DFT results

Q: What does r²SCAN give for VMo2 (space group P21/m)?
A: The shortest interatomic distance involving Mo is 2.577 Å.